Calculated properties

Formula, Symmetry, System, Theory, Remark, Result
orthorhombic Cs2ReO3Cl3(001), Pnma, "outermost layer CsOCl2, subsurface Cs, from the bulk band edges", hybrid DFT (HSE06), -, valence band maximum below the vacuum level 6.74 eV
monoclinic C6H4CsNO3, P21/c, "F(O) center, crystallographic site 4e, x/a = 0.14, y/b = 0.49, z/c = 0.16", hybrid DFT (HSE06), -, (0/1+) level relative to the valence band maximum 2.03 eV; (0/1+) level's depth below the conduction band minimum 1.74 eV
monoclinic NaY(PO4)F(110), C2/m, "outermost layer F, subsurface O", DFT (r2SCAN), -, γ_surf 0.85 J m-2
orthorhombic Mg2VN3, Cmc21, Ni(Mg) center, r2SCAN with HSE06 band edges, further charges may be stable, (1+/2+) level relative to the valence band maximum 0.13 eV; (1+/2+) level's depth below the conduction band minimum 2.92 eV; (0/1+) level relative to the valence band maximum 1.12 eV; (0/1+) level's depth below the conduction band minimum 1.94 eV; (1-/0) level relative to the valence band maximum 2.49 eV; (1-/0) level's depth below the conduction band minimum 0.56 eV
MoSbOF9, P21/c, "(10-1) surface, ending in O over F, F (out of SbF2), Mo, 2 F, F, F, F, F, O, SbF (out of SbF2), F, SbF2 and Mo", r2SCAN+rVV10, -, E_CBM − E_SS (lowest unoccupied surface state) 0.49 eV; isotropic surface stress f (tensile positive) 0.0 N/m
HfO2, -, "Br(i) migration, monoclinic, 1+ charge state", DFT (r2SCAN), this method missed its lab check, migration barrier in the (1 0 0) plane 1.71 eV
orthorhombic AgVO3·H2O, Pnma, "Cl(O) center, 4c (0.2, 0.25, 0.23)", r2SCAN+rVV10 with HSE06 band edges, further charges may be stable, (0/1+) level relative to the valence band maximum 1.84 eV; (0/1+) level's depth below the conduction band minimum 1.49 eV
monoclinic Ba3Au2In4(100), C2/m, "outermost layer 2 In, subsurface Ba", DFT (r2SCAN), -, vacuum work function 3.20 eV
Mg3ZnO4, Cm, "(10-1) surface, ending in Mg2O2 over MgZnO2, from the bulk band edges", hybrid DFT (HSE06), -, E_vac − E_CBM 2.10 eV
tetragonal Cu3NbO4(101), I-42m, "outermost layer half a plane of Cu, subsurface O", DFT (r2SCAN), -, perpendicular relaxation of the outermost copper atoms away from the slab's central plane -0.77 angstrom
monoclinic CuZnF4(101), C2/c, "outermost layer 2 F, subsurface CuZn, from the bulk band edges", DFT (r2SCAN), -, valence band maximum below the vacuum level 7.78 eV
orthorhombic BaHfTe3(001), Pnma, "outermost layer Te, subsurface Ba, from the bulk band edges", r2SCAN+rVV10, -, E_vac − E_CBM 4.02 eV
Mo3Pd2N, P4132, dilute Al solute, DFT (r2SCAN), it replaces Pd; with a chemical potential of -0.17 eV for the replaced atom, heat of solution ΔH_sol from the pure element -1.62 eV
Fr2ZrW3O12, C2, "O vacancy, site 4c at 0.13 0.69 0.69, in the growth that favours it most", r2SCAN with HSE06 band edges, further charges may be stable, formation energy E_f of the defect with charge +2 for a Fermi level at the top of the valence band -5.69 eV; formation energy E_f of the defect with charge +1 for a Fermi level at the top of the valence band -2.18 eV
PtS2, P21/c, -, r2SCAN+rVV10, -, "E_vac − E_CBM (monolayer) 3.68 eV; geometric thickness of one layer (without vdW radii) 1.30 angstrom; interlayer spacing in the crystal 3.90 angstrom; d_min (interlayer, atom to atom) 3.54 angstrom"
Eu2AuGe3, Fmmm, "(001) surface, ending in half a plane of Eu over 2 Ge", DFT (r2SCAN), -, γ_surf 1.02 J m-2